Relaxed structures from a DFT study of these cases:
- C on O's site with added H near the interface of amorphous HfO2 on amorphous InGaZn4O7
- C on O's site near the interface of amorphous HfO2 on amorphous InGaZn4O7

They can include metastable forms and reference structures, such as a clean host or a free molecule. Learned potentials proposed many of the starting structures, and made any amorphous part.

A periodic cell (CGa11Hf40In11O156Zn44, charge +3, net moment 1 μB), relaxed in r2SCAN:
263
Lattice="11 0 0 0 11 0 0 0 26.5684" pbc="T T T"
O 4.395 8.58 0.171
O 10.968 7.101 0.535
O 2.983 6.431 0.637
O 9.73 9.477 0.833
In 1.46 2.487 0.861
O 6.762 8.947 0.949
Zn 7.351 7.093 1.118
Zn 0.17 10.763 1.05
O 6.19 5.536 1.299
O 1.889 9.944 1.403
Zn 5.899 1.787 1.465
O 1.288 4.453 1.487
Zn 2.868 8.328 1.475
O 5.173 10.971 1.536
In 7.999 10.484 1.579
O 10.852 1.539 2.01
Zn 4.437 5.971 1.983
Zn 3.32 0.027 2.176
O 7.804 1.429 2.247
Zn 10.177 7.897 2.176
O 2.615 1.824 2.484
O 5.364 3.254 2.56
Zn 5.543 9.107 2.559
O 8.895 4.108 2.66
Zn 6.919 4.346 2.692
Ga 9.294 2.344 2.757
O 8.431 7.241 2.781
O 4.233 7.766 2.88
Zn 1.459 5.152 3.238
O 3.44 5.392 3.611
O 0.104 6.495 3.646
O 7.05 9.953 3.59
Zn 0.971 1.809 3.727
In 3.719 3.189 3.746
O 10.247 9.16 3.908
O 3.981 10.542 4.026
In 9.045 5.683 4.117
Zn 5.775 0.216 4.4
O 1.703 3.496 4.444
Zn 8.203 8.655 4.436
O 9.94 1.858 4.497
O 7.091 4.857 4.614
Ga 3.595 7.019 4.606
O 2.177 8.338 4.559
Zn 10.114 10.925 4.712
Ga 0.393 7.94 4.771
O 5.022 2.043 5.038
O 1.257 0.278 5.109
Ga 2.719 10.005 5.187
Zn 6.361 3.347 5.472
O 8.267 7.176 5.673
O 5.033 7.36 5.709
Zn 1.04 4.654 5.916
O 10.045 4.938 5.868
Zn 9.552 3.04 6.095
Zn 6.521 6.128 6.07
O 8.881 10.401 6.119
O 2.361 6.074 6.243
O 5.979 10.826 6.403
O 0.088 7.929 6.585
Ga 1.173 1.321 6.663
O 7.759 2.397 6.747
Zn 5.35 8.963 6.721
Zn 4.655 1.301 6.781
O 0.434 2.959 6.935
O 5.386 4.497 6.889
O 3.237 9.45 6.916
Ga 7.661 0.483 6.955
In 9.469 6.546 7.317
Zn 10.166 9.546 7.343
O 2.842 1.101 7.435
Zn 3.713 5.268 7.407
Zn 1.971 7.642 7.561
O 0.133 0.234 7.75
O 7.666 5.483 8.001
O 6.334 8.312 8.335
In 6.633 3.607 8.406
O 5.224 2.018 8.523
Ga 2.613 10.423 8.497
Zn 0.641 3.918 8.697
O 7.651 0.249 8.777
O 2.613 4.11 8.818
O 10.703 5.615 8.769
O 3.517 6.851 8.789
O 9.372 8.401 8.753
O 1.467 9.018 8.957
Zn 3.285 2.32 9.198
Zn 4.601 8.338 9.376
Ga 0.215 0.934 9.458
Zn 5.715 0.518 9.616
In 6.723 6.429 9.585
O 4.171 10.219 9.626
O 10.687 2.624 9.795
In 7.669 9.334 9.776
O 2.003 0.732 9.866
O 5.382 4.843 10.115
In 10.836 8.974 10.306
O 7.411 3.062 10.417
In 3.319 5.456 10.369
Zn 8.289 1.301 10.501
Ga 10.201 5.955 10.479
O 10.048 10.978 10.479
O 6.041 7.989 10.832
O 8.36 6.179 10.932
O 6.849 0.011 11.143
O 4.007 2.024 11.053
O 0.359 7.181 11.213
Zn 5.575 3.187 11.296
O 8.871 8.94 11.502
In 3.297 10.95 11.54
Zn 8.317 4.32 11.644
Zn 10.752 2.669 11.715
O 10.337 4.564 11.722
O 2.345 4.534 11.958
O 3.563 6.922 11.985
O 1.525 9.869 12.086
Zn 1.945 7.995 12.165
Zn 2.644 2.667 12.365
Ga 5.082 7.843 12.414
Zn 9.42 10.624 12.378
O 9.094 1.63 12.486
Zn 8.165 7.533 12.663
O 4.666 9.637 12.67
Zn 6.46 10.429 12.906
O 0.905 1.926 13.036
O 5.434 3.388 13.245
Zn 0.092 5.627 13.17
O 3.596 0.889 13.509
O 6.193 6.824 13.481
O 8.161 4.267 13.605
Zn 2.878 5.42 13.569
O 9.535 6.73 13.823
O 1.477 7.045 13.809
Zn 0.983 10.866 13.807
Ga 8.672 2.589 14.037
Zn 6.319 4.918 13.994
O 7.351 9.058 14.035
O 10.087 9.919 14.049
C 7.147 1.018 14.306
O 2.771 3.318 14.407
Zn 10.844 8.118 14.355
Zn 3.897 10.242 14.584
Hf 4.482 2.36 14.673
O 10.778 4.514 14.807
Hf 0.826 2.752 14.997
O 4.387 8.363 15.041
O 1.995 9.606 15.074
O 7.648 0.594 15.323
O 9.779 2.087 15.43
O 3.193 5.784 15.447
Hf 6.215 7.734 15.519
O 1.124 0.883 15.593
Hf 9.147 5.582 15.577
Hf 8.647 9.605 15.608
O 7.003 5.818 15.664
Hf 2.47 7.676 15.685
O 4.916 0.728 15.932
O 5.009 3.748 16.107
O 8.705 7.693 16.081
O 0.528 7.449 16.177
O 8.18 3.857 16.372
O 6.72 9.476 16.576
O 10.298 9.709 16.664
O 1.68 3.354 16.789
Hf 1.276 10.451 17.013
Hf 3.291 4.564 17.066
O 5.276 6.863 17.197
Hf 8.983 2.229 17.395
O 2.692 8.807 17.431
Hf 5.926 0.098 17.528
Hf 6.528 4.786 17.464
O 9.8 5.827 17.536
Hf 10.35 7.791 17.75
O 10.58 0.896 18.031
O 7.878 0.568 18.094
O 2.288 0.784 18.089
O 2.803 6.18 18.195
Hf 1.083 2.277 18.516
O 10.242 3.354 18.453
O 4.831 4.332 18.502
Hf 4.11 7.793 18.532
O 7.594 3.287 18.669
O 8.739 8.712 18.73
O 4.883 9.857 18.678
O 7.474 5.976 18.813
O 0.334 9.478 18.792
O 5.352 1.529 19.141
O 2.365 3.811 19.184
Hf 9.115 4.879 19.364
O 0.513 7.08 19.424
Hf 9.575 10.549 19.438
O 5.641 7.569 19.886
Hf 4.212 3.269 20.103
Hf 1.802 5.62 20.106
Hf 7.689 7.797 20.227
O 2.981 7.563 20.425
O 2.523 10.306 20.449
Hf 4.456 10.96 20.363
O 9.107 1.286 20.47
O 0.863 1.979 20.506
Hf 7.226 2.091 20.514
Hf 1.18 8.784 20.49
O 10.923 4.702 20.657
O 9.003 6.46 20.848
O 8.558 3.756 20.98
O 3.507 1.603 21.141
O 5.887 3.526 21.11
O 8.609 9.529 21.061
O 10.993 10.415 21.064
O 6.344 0.338 21.176
O 3.556 4.964 21.158
Hf 10.268 2.728 21.512
Hf 4.785 7.487 21.74
Hf 1.726 0.646 21.848
O 4.668 9.556 21.87
O 10.966 8.005 22.088
O 1.423 5.987 22.238
O 6.785 8.157 22.152
Hf 10.194 5.893 22.448
O 5.84 5.965 22.602
O 7.497 2.287 22.69
Hf 9.879 9.835 22.791
Hf 6.441 10.157 22.837
O 10.916 1.21 22.853
O 1.786 9.67 22.92
O 1.804 3.289 22.955
Hf 6.625 4.117 22.99
Hf 3.015 4.734 23.141
O 10.351 3.927 23.165
O 3.55 7.231 23.321
O 8.317 5.507 23.428
Hf 1.512 7.688 23.528
O 8.27 10.853 23.484
O 4.676 3.552 23.654
O 2.39 0.992 23.783
O 8.866 8.265 23.762
Hf 7.142 7.123 24.082
O 5.692 0.549 24.182
Hf 0.595 2.46 24.473
O 10.931 6.675 24.463
O 5.951 8.84 24.513
O 10.877 9.607 24.643
Hf 7.764 1.487 24.664
O 2.428 5.706 24.838
Hf 4.085 1.932 24.872
Zn 9.216 4.127 24.909
O 9.581 2.045 24.996
O 7.292 3.594 24.955
Hf 1.898 10.425 25.018
O 5.625 6.081 25.207
O 2.206 8.413 25.289
Hf 3.947 7.146 25.475
O 2.443 2.907 25.617
Hf 9.868 8.102 25.643
O 0.022 4.059 25.736
O 3.689 0.058 25.782
O 8.185 7.047 25.899
O 0.833 0.865 26.019
Hf 5.538 10.149 26.136
O 7.307 0.292 26.256
O 5.249 2.565 26.329
Zn 5.983 4.403 26.256
Hf 1.115 5.618 26.433

A periodic cell (CGa11Hf40In11O156Zn44, charge +3, net moment 1 μB), relaxed in r2SCAN:
263
Lattice="11 0 0 0 11 0 0 0 26.5684" pbc="T T T"
O 4.425 8.635 0.056
O 2.974 6.484 0.616
O 10.951 7.149 0.569
In 1.468 2.589 0.832
O 6.779 9.003 0.903
O 9.714 9.523 0.911
Zn 0.11 10.854 1.029
Zn 7.317 7.139 1.111
O 1.898 10.037 1.184
O 6.166 5.571 1.301
Zn 2.87 8.41 1.328
O 5.183 0.018 1.486
Zn 5.869 1.846 1.454
O 1.306 4.539 1.481
In 7.977 10.553 1.581
Zn 4.392 5.976 1.935
O 10.827 1.624 2.002
Zn 3.318 0.104 2.054
Zn 10.139 7.932 2.201
O 7.756 1.486 2.279
O 2.597 1.877 2.457
Zn 5.532 9.212 2.469
O 5.323 3.301 2.583
O 8.846 4.152 2.686
Zn 6.876 4.39 2.707
Ga 9.259 2.392 2.756
O 8.386 7.272 2.801
O 4.244 7.841 2.762
Zn 1.439 5.204 3.248
O 3.417 5.478 3.633
O 7.029 9.99 3.591
Zn 0.945 1.853 3.685
O 0.056 6.492 3.689
In 3.679 3.231 3.757
O 10.245 9.16 3.938
O 3.955 10.554 3.917
In 8.986 5.712 4.14
Zn 5.729 0.238 4.39
O 1.669 3.529 4.449
Ga 3.697 7.167 4.448
Zn 8.15 8.656 4.416
O 9.899 1.872 4.493
O 7.018 4.891 4.644
O 2.176 8.326 4.567
Zn 10.087 10.94 4.676
Ga 0.384 7.93 4.797
O 1.252 0.31 5.042
O 4.969 2.056 5.048
Ga 2.711 10.039 5.106
Zn 6.298 3.37 5.485
O 8.197 7.203 5.701
O 5.003 7.406 5.704
Zn 0.916 4.624 5.936
O 9.934 4.923 5.891
Zn 9.467 3.027 6.084
Zn 6.457 6.144 6.114
O 8.885 10.458 6.125
O 5.959 10.855 6.405
O 2.165 5.954 6.5
Ga 1.163 1.334 6.6
O 0.019 7.904 6.593
Zn 4.631 1.32 6.802
O 7.681 2.429 6.769
Zn 5.312 8.995 6.767
O 3.294 9.574 6.818
Ga 7.636 0.517 6.931
O 0.342 2.914 6.941
O 5.303 4.487 6.931
In 9.38 6.531 7.34
Zn 10.12 9.526 7.312
O 2.811 1.18 7.417
Zn 3.636 5.225 7.476
O 0.27 0.119 7.704
Zn 1.808 7.472 7.678
O 7.548 5.53 8.078
O 6.301 8.32 8.406
Ga 2.567 10.421 8.356
In 6.547 3.638 8.46
O 5.158 2.016 8.601
O 7.668 0.261 8.747
Zn 0.584 3.86 8.699
O 10.649 5.564 8.744
O 9.377 8.369 8.752
O 3.5 6.808 8.89
O 1.537 8.96 8.926
O 2.537 4.049 9.015
Zn 3.264 2.275 9.259
Ga 0.186 0.87 9.389
Zn 4.557 8.322 9.438
O 4.15 10.223 9.515
Zn 5.74 0.465 9.566
In 6.636 6.446 9.725
O 1.988 0.736 9.826
O 10.581 2.528 9.75
In 7.703 9.32 9.765
O 5.309 4.816 10.186
In 10.908 8.885 10.28
Zn 8.284 1.324 10.424
O 10.062 10.83 10.361
O 7.322 3.044 10.466
In 3.26 5.458 10.471
Ga 10.217 5.878 10.476
O 8.374 6.075 10.935
O 5.896 8.036 10.953
O 0.466 7.067 11.122
O 6.89 10.95 11.075
O 4.024 1.861 11.295
Zn 5.529 3.224 11.419
In 3.212 10.808 11.355
O 8.875 8.844 11.512
Zn 8.405 4.192 11.644
Zn 10.793 2.563 11.686
O 10.417 4.482 11.687
O 1.491 9.723 11.927
O 2.306 4.54 12.154
O 3.64 6.826 12.178
Zn 1.973 7.881 12.217
Zn 9.397 10.59 12.244
O 9.158 1.568 12.331
Zn 2.593 2.636 12.342
Zn 8.251 7.359 12.571
Ga 5.052 7.928 12.683
O 4.502 9.852 12.758
Zn 6.397 10.447 12.805
O 0.961 1.715 12.956
Zn 0.559 5.371 13.05
O 5.165 3.859 13.301
O 6.487 6.925 13.411
O 8.248 4.048 13.582
Zn 3.53 5.169 13.571
Zn 1.037 10.711 13.697
O 1.357 7.027 13.83
O 9.484 6.633 13.907
O 10.149 9.883 13.916
O 6.185 1.116 13.989
Ga 8.746 2.303 14.018
Zn 6.551 5.018 13.956
O 7.133 9.402 14.246
O 2.946 2.645 14.318
Zn 10.729 8.014 14.37
O 10.988 4.286 14.601
C 7.347 1.157 14.674
O 4.52 8.074 14.693
O 2.252 9.556 14.784
Hf 4.758 2.382 14.888
Zn 4.141 10.082 14.859
Hf 0.966 2.532 15.045
Hf 9.302 5.197 15.345
O 3.102 5.617 15.406
Hf 8.745 10.115 15.367
O 1.132 0.639 15.519
O 9.897 1.946 15.455
Hf 2.546 7.599 15.464
Hf 6.499 7.75 15.521
O 7.255 5.836 15.622
O 4.594 0.648 16.029
O 7.377 0.765 16.016
O 8.473 8.261 16.112
O 5.075 3.771 16.175
O 0.651 7.949 16.198
O 8.173 3.749 16.287
O 1.829 3.24 16.748
O 10.203 9.974 16.681
O 5.89 9.182 16.917
Hf 1.337 10.226 16.915
O 5.392 6.62 17.023
O 9.821 5.975 17.112
O 2.953 8.824 17.14
Hf 3.331 4.646 17.222
Hf 8.848 2.147 17.384
Hf 6.651 4.787 17.457
Hf 5.799 0.119 17.643
Hf 10.138 7.951 17.551
O 2.026 0.662 18.085
O 10.249 3.49 18.183
O 2.938 6.327 18.243
Hf 4.485 7.961 18.192
O 10.34 0.999 18.261
O 7.331 3.033 18.443
O 7.698 0.446 18.505
Hf 0.979 2.267 18.533
O 4.896 4.37 18.546
O 0.371 9.35 18.698
O 7.712 5.935 18.765
O 8.744 8.71 18.873
O 4.761 9.951 18.924
O 2.343 3.883 19.132
O 5.156 1.544 19.156
Hf 9.585 5.161 19.241
O 0.201 6.766 19.218
Hf 9.434 10.608 19.521
O 5.634 7.491 19.821
Hf 4.202 3.305 20.12
Hf 1.801 5.708 20.117
Hf 7.683 7.731 20.289
Hf 7.229 2.121 20.352
Hf 4.399 0.037 20.549
O 0.703 2.042 20.52
O 8.656 3.772 20.504
Hf 1.14 8.883 20.466
O 2.757 7.59 20.601
O 2.442 10.388 20.618
O 9.013 1.226 20.663
O 10.992 4.694 20.749
O 9.017 6.471 20.955
O 10.895 10.425 21.049
O 5.902 3.493 21.116
O 3.402 1.723 21.194
O 3.523 4.981 21.199
O 8.383 9.587 21.214
O 6.264 0.522 21.295
Hf 10.069 2.791 21.564
Hf 4.72 7.442 21.684
Hf 1.624 0.8 21.912
O 4.749 9.514 21.866
O 10.996 8.013 22.046
O 6.747 8.042 22.141
O 1.414 5.956 22.318
Hf 10.198 5.947 22.529
O 7.82 2.541 22.622
O 5.768 5.936 22.594
Hf 6.654 10.087 22.678
O 10.829 1.193 22.929
O 1.703 3.181 22.886
Hf 9.966 9.9 22.88
Hf 6.563 4.128 22.995
O 1.574 9.755 23.033
Hf 2.899 4.629 23.148
O 10.305 3.981 23.211
O 3.597 7.388 23.361
O 8.283 5.521 23.456
Hf 1.561 7.725 23.485
O 8.335 10.925 23.514
O 4.625 3.528 23.616
O 2.367 0.993 23.84
O 8.898 8.285 23.755
Hf 7.142 7.137 24.096
O 5.759 0.639 24.165
Hf 0.527 2.479 24.508
O 10.96 6.751 24.487
O 6.123 8.947 24.464
Hf 7.764 1.524 24.633
O 2.442 5.725 24.806
O 10.771 9.75 24.803
Hf 4.087 1.922 24.852
Zn 9.155 4.16 24.929
O 7.205 3.597 24.959
O 9.551 2.124 25.1
Hf 1.865 10.446 25.117
O 5.634 6.124 25.21
O 2.131 8.407 25.309
Hf 3.941 7.157 25.44
O 2.417 2.985 25.542
Hf 9.861 8.147 25.673
O 3.72 0.073 25.759
O 0.002 4.133 25.751
O 8.187 7.072 25.914
Hf 5.6 10.211 26.029
O 0.822 0.961 26.059
O 7.329 0.384 26.268
Zn 5.939 4.424 26.261
O 5.139 2.63 26.369
Hf 1.101 5.692 26.4

A periodic cell (CGa11Hf40In11O156Zn44, charge +3, net moment 1 μB), relaxed in r2SCAN:
263
Lattice="11 0 0 0 11 0 0 0 26.5684" pbc="T T T"
O 4.395 8.603 0.173
O 10.966 7.12 0.535
O 2.984 6.452 0.639
O 9.728 9.495 0.833
In 1.458 2.507 0.863
O 6.763 8.966 0.943
Zn 0.169 10.782 1.049
Zn 7.348 7.112 1.112
O 6.189 5.555 1.296
O 1.886 9.962 1.408
Zn 5.897 1.806 1.461
O 1.293 4.473 1.489
Zn 2.865 8.347 1.474
O 5.172 10.989 1.537
In 7.998 10.504 1.576
O 10.849 1.558 2.01
Zn 4.435 5.986 1.981
Zn 3.319 0.046 2.173
Zn 10.173 7.915 2.173
O 7.798 1.446 2.25
O 2.611 1.841 2.486
Zn 5.543 9.124 2.549
O 5.358 3.276 2.553
O 8.893 4.124 2.656
Zn 6.916 4.364 2.686
Ga 9.291 2.36 2.755
O 8.428 7.257 2.778
O 4.234 7.784 2.879
Zn 1.456 5.17 3.242
O 3.437 5.411 3.614
O 0.099 6.51 3.645
O 7.049 9.967 3.586
Zn 0.967 1.824 3.727
In 3.714 3.208 3.742
O 10.242 9.174 3.908
O 3.976 10.56 4.025
In 9.042 5.698 4.112
Zn 5.773 0.231 4.39
O 1.7 3.512 4.446
Zn 8.198 8.665 4.428
O 9.934 1.871 4.495
O 7.088 4.874 4.608
Ga 3.597 7.04 4.601
O 2.172 8.351 4.557
Zn 10.104 10.938 4.711
Ga 0.388 7.953 4.769
O 5.019 2.059 5.027
O 1.249 0.29 5.109
Ga 2.713 10.019 5.182
Zn 6.354 3.365 5.466
O 8.263 7.191 5.673
O 5.027 7.38 5.712
Zn 1.035 4.665 5.92
O 10.04 4.951 5.864
Zn 9.544 3.054 6.088
Zn 6.516 6.146 6.063
O 8.88 10.417 6.126
O 2.352 6.087 6.252
O 5.977 10.843 6.398
O 0.079 7.937 6.582
Ga 1.163 1.331 6.663
O 7.753 2.418 6.739
Zn 5.341 8.986 6.718
Zn 4.642 1.312 6.763
Ga 7.657 0.507 6.949
O 0.421 2.968 6.933
O 5.38 4.521 6.879
O 3.235 9.466 6.91
In 9.466 6.553 7.312
Zn 10.169 9.554 7.341
O 2.833 1.115 7.434
Zn 3.706 5.281 7.41
Zn 1.962 7.641 7.566
O 0.13 0.241 7.754
O 7.659 5.505 7.999
O 6.329 8.334 8.339
In 6.621 3.629 8.399
O 5.216 2.042 8.493
Ga 2.604 10.432 8.488
Zn 0.623 3.912 8.699
O 7.651 0.279 8.773
O 2.595 4.112 8.807
O 10.703 5.621 8.763
O 3.503 6.853 8.81
O 9.388 8.415 8.768
O 1.465 9.023 8.947
Zn 3.275 2.327 9.188
Zn 4.585 8.348 9.378
Ga 0.201 0.935 9.465
Zn 5.685 0.556 9.601
In 6.708 6.446 9.582
O 4.165 10.232 9.611
In 7.682 9.36 9.727
O 10.663 2.621 9.803
O 1.989 0.731 9.867
O 5.369 4.855 10.095
In 10.857 8.996 10.325
O 7.397 3.085 10.407
In 3.299 5.431 10.373
Zn 8.289 1.336 10.495
Ga 10.204 5.957 10.473
O 10.034 10.967 10.484
O 6.001 7.988 10.839
O 8.358 6.176 10.916
O 4.016 2.022 11.02
O 6.811 0.081 11.127
O 0.335 7.197 11.223
Zn 5.564 3.212 11.301
O 8.769 8.973 11.527
In 3.288 10.943 11.529
Zn 8.324 4.309 11.643
Zn 10.774 2.675 11.728
O 10.339 4.569 11.717
O 2.304 4.495 11.951
O 3.543 6.842 12.036
O 1.507 9.847 12.062
Zn 1.944 7.977 12.188
Zn 2.68 2.643 12.384
Ga 5.046 7.78 12.426
Zn 9.386 10.65 12.389
O 9.079 1.651 12.476
Zn 8.174 7.458 12.605
O 4.596 9.574 12.64
Zn 6.478 10.15 12.679
O 0.917 1.897 13.041
O 5.354 3.497 13.223
Zn 0.1 5.62 13.175
O 3.678 0.901 13.466
O 6.288 6.886 13.466
O 8.179 4.281 13.601
Zn 2.882 5.354 13.577
O 9.535 6.735 13.809
O 1.454 7.037 13.819
Zn 0.966 10.859 13.8
Ga 8.7 2.59 14.044
Zn 6.343 4.946 13.985
O 7.291 9.245 14.102
O 10.069 9.948 14.051
O 2.781 3.301 14.421
Zn 10.81 8.137 14.37
Zn 3.909 10.255 14.6
Hf 4.528 2.343 14.69
C 7.028 1.638 14.846
O 10.765 4.497 14.806
Hf 0.842 2.743 15.005
O 4.404 8.348 15.027
O 2.003 9.607 15.041
O 3.19 5.78 15.449
O 9.79 2.052 15.451
Hf 6.243 7.779 15.546
O 1.148 0.88 15.595
Hf 9.146 5.592 15.562
Hf 8.629 9.706 15.632
O 7.371 0.814 15.662
O 7.008 5.845 15.665
Hf 2.471 7.679 15.659
O 4.731 0.67 15.992
O 8.686 7.782 16.02
O 5.02 3.738 16.128
O 0.524 7.486 16.177
O 8.192 3.878 16.37
O 6.727 9.5 16.637
O 10.299 9.755 16.666
O 1.674 3.362 16.798
Hf 1.296 10.457 17.013
Hf 3.29 4.566 17.071
O 5.292 6.892 17.199
Hf 8.985 2.246 17.416
O 2.697 8.819 17.408
Hf 5.895 0.134 17.527
Hf 6.531 4.812 17.47
O 9.765 5.878 17.515
Hf 10.349 7.828 17.748
O 2.268 0.792 18.114
O 10.563 0.929 18.053
O 7.873 0.602 18.219
O 2.807 6.193 18.19
O 10.24 3.393 18.449
Hf 1.076 2.295 18.529
O 4.834 4.364 18.509
Hf 4.108 7.812 18.525
O 7.589 3.313 18.663
O 8.738 8.731 18.73
O 4.867 9.88 18.681
O 7.469 5.999 18.826
O 0.331 9.505 18.792
O 5.33 1.555 19.134
O 2.366 3.83 19.185
Hf 9.118 4.91 19.372
O 0.508 7.099 19.411
Hf 9.556 10.58 19.446
O 5.636 7.592 19.884
Hf 4.214 3.286 20.104
Hf 1.804 5.642 20.105
Hf 7.684 7.818 20.225
O 2.975 7.583 20.418
Hf 4.446 10.979 20.366
O 9.117 1.306 20.514
O 0.858 2.009 20.52
Hf 7.233 2.096 20.492
Hf 1.172 8.805 20.487
O 2.517 10.322 20.46
O 10.921 4.729 20.661
O 9.004 6.488 20.852
O 8.553 3.78 20.973
O 3.5 1.624 21.143
O 5.893 3.529 21.106
O 8.6 9.551 21.065
O 10.991 10.436 21.073
O 6.333 0.363 21.175
O 3.559 4.987 21.157
Hf 10.263 2.754 21.527
Hf 4.782 7.503 21.736
Hf 1.72 0.668 21.853
O 4.666 9.572 21.87
O 10.968 8.027 22.089
O 1.427 6.011 22.237
O 6.78 8.174 22.151
Hf 10.194 5.921 22.453
O 5.836 5.98 22.599
O 7.509 2.305 22.689
Hf 9.875 9.855 22.794
Hf 6.439 10.176 22.833
O 10.917 1.234 22.864
O 1.788 9.693 22.932
O 1.805 3.317 22.964
Hf 6.633 4.131 22.98
Hf 3.021 4.757 23.141
O 10.35 3.956 23.175
O 3.551 7.254 23.323
O 8.314 5.528 23.421
Hf 1.515 7.711 23.529
O 8.267 10.868 23.49
O 4.68 3.57 23.65
O 2.389 1.016 23.786
O 8.867 8.278 23.758
Hf 7.139 7.14 24.079
O 5.691 0.568 24.181
Hf 0.598 2.482 24.479
O 10.933 6.696 24.463
O 5.951 8.861 24.512
O 10.872 9.628 24.646
Hf 7.766 1.509 24.661
O 2.431 5.728 24.839
Hf 4.085 1.954 24.869
Zn 9.216 4.147 24.915
O 9.581 2.067 25.002
O 7.292 3.617 24.951
Hf 1.898 10.445 25.02
O 5.623 6.104 25.207
O 2.203 8.433 25.294
Hf 3.947 7.169 25.476
O 2.445 2.927 25.622
Hf 9.867 8.12 25.642
O 0.022 4.079 25.745
O 3.689 0.078 25.782
O 8.185 7.063 25.896
O 0.833 0.885 26.022
Hf 5.539 10.171 26.131
Zn 5.981 4.423 26.249
O 7.304 0.316 26.257
O 5.251 2.585 26.326
Hf 1.118 5.639 26.434
